First-principles data

Compound, Space group, Case, Theory, Remark, Result
Ru-Co-Al compound RuCoAl2, Fm-3m, -, DFT-r2SCAN, without LO-TO splitting, top zone-centre optical mode 361 cm^-1
gadolinium iron boride Gd2Fe21B6, Fm-3m, -, PBE+U, -, E_f -0.14 eV per atom
SbVTe4, Pmn2_1, "(001) biaxial strain, ε = -3%", PBE+D3(BJ), -, longest Te–neighbour distance in the first coordination sphere 3.245 angstrom
zirconium titanium nickel silicide ZrTi2NiSi4, Pm, strained +4.5% in shear between [100] and [010], DFT-PBE, -, calculated bandgap energy 0.00 eV